Simulation summary

[r²SCAN+rVV10] Zn₄(P₂S₆)₃ (space group C2/m): shear modulus G = 9 GPa, modulus of elasticity = 24 GPa
[HSEsol] Cd₃ZnTe₄ (space group P4̄3m): net spin moment = 0.00 Bohr magnetons per atom
[r²SCAN+rVV10] YSbTe (space group Pnma): crystal density = 6.64 g/cm3, E_compound − E_competing phases = 31 meV atom⁻¹, cohesive energy = 4.47 eV atom⁻¹
[hybrid DFT (HSE06)] orthorhombic calcium titanate (space group Pnma), carriers: electrons: HSE06 electron effective mass along the lightest direction = 0.71 m0, HSE06 conduction-band effective mass in the heavy-mass direction = 1.03 m0, assured HSE06 electron DOS effective mass = 1.29 m0, electron Fermi-surface complexity factor calculated with the HSE06 hybrid functional = 1.8, assured HSE06 conduction-band complexity factor = 1.8, smallest HSE06 direct gap between the first and second conduction bands near the band edge = 0.02 eV
[DFT (r2SCAN)] Dy₂CO (space group R3̄m): ΔEf = -1.98 eV atom⁻¹
[hybrid DFT (HSE06)] YCu₂ScTe₄ (space group P3m1): computed band gap = 0.94 eV
[the Bethe-Salpeter equation for an X-ray absorption spectrum (on r²SCAN's bands)] CuBC4N4 (space group P-43m): BSE absorption cross-section at the first C K-edge peak = 11.3 Mb
[r²SCAN+rVV10] Ga₄GeSb₂Te (space group I4̄): V/N = 27.3 Å³/atom
[strained cells' levels (r²SCAN, without spin-orbit coupling)] Cd₂SiS₄ (space group I4̄), temperature: 600, bands: hse06, carriers: electrons, doping: 19: deformation potential constant E1 for electrons = 3.6 eV
[HSE06+D3] Sc₂SeS₂ (space group P3̄m1): ΔEf = -1.99 eV atom⁻¹
[derived from AMSET without the carriers' screening of phonons (r²SCAN's bands fitted to HSE06's, with spin-orbit coupling), and from the phonons' Boltzmann equation (r²SCAN+rVV10)] Mo2TeSe3 (space group P3m1): ZT at optimal n-type doping (T = 300 K, calculated κL) = 0.0343
[DFT (r2SCAN)] Ta₂MnFe₃(112̄1) surface (space group P6₃/mmc): surface formation energy = 2.91 J m⁻²
[r²SCAN+rVV10] InSn₃Bi (space group P2₁/m): net spin moment = 0.00 Bohr magnetons per atom
[r²SCAN+rVV10] SrHF₃ (space group Pnma): ΔEf = -3.29 eV atom⁻¹
[DFT (r2SCAN)] Hf5Sn2 (space group Cmcm): shear modulus G = 44 GPa, modulus of elasticity = 116 GPa
[DFT (r2SCAN)] MgAuZn (space group Pnma): net spin moment = 0.00 Bohr magnetons per atom